DFT results

An H atom (of a hydroxyl; nearest O at 0.966 and 2.72 Å; its O has Zn at 2.07 Å (which has 3 O), In at 2.24 Å (6 O), Zn at 2.25 Å (5 O)) at interstitial H (charge -1; as a hydroxyl; nearest metals Zn at 2.6 Å, Zn at 2.7 Å, In at 2.7 Å, Ga at 3.0 Å and Zn at 3.2 Å) in amorphous In-Ga-Zn oxide (In:Ga:Zn = 2:1:2) was studied in LAK on r2SCAN geometries (remark: such values missed their lab check, which had only other elements; a learned potential made the glass; it may ionize in a larger cell; metals trap two of the electrons, and in HSE06 such forms are almost never as stable as charge +1; includes a lasting rearrangement of the glass), where its C_Q(²H) equals 0.306 MHz and its electric field gradient asymmetry parameter equals 0.04.
Within DFT (r2SCAN), an H atom (neighbours Zn at 1.67 Å (which has 3 O), Ga at 1.81 Å (4 O); nearest O at 2.37 and 2.53 Å) at interstitial H (charge -1; as H on metal; nearest metals Zn at 1.7 Å, Ga at 1.8 Å, In at 2.6 Å, Ga at 3.0 Å and Zn at 3.0 Å) in a-InGaZnO (In:Ga:Zn = 2:1:3) (remark: such values missed their lab check, which had only other elements; a learned potential made the glass; usually not the lowest form at this charge) is found to have a C_Q(²H) of 0.070 MHz and an electric field gradient asymmetry parameter of 0.05.